DFT results

CdGeI4 (P2/m) was studied in HSE06 (remark: doubtful: it includes the strain energy of another functional's geometry), where its E_mix (ref. GeI2 and CdI2, both R-3m) equals 7.819 meV per atom.